DFT results

Q: What does HSE give for H adatom on freestanding monolayer 1T-SnS2 (remark: such values missed their lab check)?
A: The transition level above valence band (+1/0) is 1.95 eV, the transition level below conduction band (+1/0) is 0.58 eV, the transition level relative to the vacuum level (+1/0) is -5.50 eV, the transition level above valence band (0/-1) is 2.42 eV, the transition level below conduction band (0/-1) is 0.11 eV and the transition level relative to the vacuum level (0/-1) is -5.03 eV.

Q: What does G₀W₀@r2SCAN + r2SCAN relaxation energies give for Ti in an interstitial position in wurtzite gallium nitride (remark: a lower state may be missing; less sure for a partly filled d or f shell; an unsure finite-size correction; the host's gap may be too narrow; not converged with the cell's size; not checked against measurements)?
A: The transition level above valence band (+4/+3) is 0.88 eV.